Computed values

rhombohedral Sc2SeTe2 (space group R-3m, rhombohedral); PET-OMAD-S (machine-learned potential) (remark: doubtful: it includes the strain energy of another functional's geometry); enthalpy of formation -1.4 eV atom⁻¹